compound; symmetry; theory; result
cubic Ti7TaC8; Fm-3m; DFT-r2SCAN; "G-modulus 208 GPa; Young's modulus 498 GPa"
SrZnB2O5; C2; DFT-r2SCAN; κL along c at 300 K (r2SCAN-BTE) 2.19 W/(m K)